Simulation summary

PBE gives the (110) surface plane of FePt2Ni (#123) (thickness t = 7.7 Å) a mean nearest-neighbor separation of 2.617 Å, a slab thickness between the outermost nuclei of 5.692 Å and a min. internuclear distance of 2.601 Å.
PBE gives the (100) surface plane of Zn3Ge (#139) (thickness t = 6.0 Å) a mean nearest-neighbor separation of 2.748 Å, a slab thickness between the outermost nuclei of 4.546 Å and a min. internuclear distance of 2.695 Å.
PBEsol predicts that the (100) surface plane of Hf3Ge2 (#127) (thickness t = 7.1 Å) has a mean nearest-neighbor separation of 2.681 Å, a slab thickness between the outermost nuclei of 5.649 Å and a min. internuclear distance of 2.598 Å.
PBE gives the (100) surface of AgCuIn4 (I422) (13.7 Å film) a mean nearest-neighbor separation of 2.809 Å, a slab thickness between the outermost nuclei of 12.51 Å and a min. internuclear distance of 2.744 Å.